Calculated properties

crystal & space group & functional & hole effective mass (harmonic mean over directions) [m_0] \\
\hline
tetragonal Rb3CdH5 & I4/mcm & mBEEF & 1.570 \\